Simulation summary

1T-TaS2, Zn_Ta defect, 25% Zn-doped
functional: r2SCAN+D3(BJ)
lattice parameter along the a axis: 3.455 Å
c: 5.780 Å
average nearest-neighbor distance at the 6-coordinate dopant site: 2.485 Å
relative change in volume per atom: 3.124 %